Computed values

Formula; Space group; Case; Theory; Electronic density of states near the Fermi level (within about 0.4 eV) [states/eV per atom]; Degree of spin polarisation around E_F [%]; net μ_spin per cell [Bohr magnetons]; Largest on-site spin moment [Bohr magnetons]
Ta3MoVSe10; R3m; neutral molybdenum-on-selenium antisite (Mo_Se) (site 9 of 10), calculated in a cell of 45 atoms; r²SCAN; 0.326; -3.39; 7.86; 1.209